First-principles data

Within GGA-PBEsol, the (010) surface plane of Al2Mn [Fddd] (9.8 Å thick) is found to have an electronic DOS in a window of about ±0.2 eV centered on the Fermi energy of 0.553 states/eV per atom, a near-E_F spin polarization of -64.60 % and a maximum local spin moment of 2.537 μ_B.